Calculations on NbCr6Mo (space group P4/mmm) with r2SCAN meta-GGA yield a cell volume per atom of 13 A^3/atom.

With rigid-ion Morse (force field), we obtain for Ba3ZrTi2O9 (space group Amm2) a cell volume per atom of 13 A^3/atom.